Computed values

Crystal & Symmetry & Case & Method & Remark & Result \\
\hline
Nb₃WCo₂ & P4/mmm, tetragonal & - & HSE06 & - & total magnetic moment per atom 0.6 Bohr magnetons per atom \\
Ti₂Ir₆B & Fm3̄m, cubic & Nb_Ti, 1-in-8 replacement & optB88-vdW & doubtful: it includes the strain energy of another functional's geometry & substitution energy 0.8 eV \\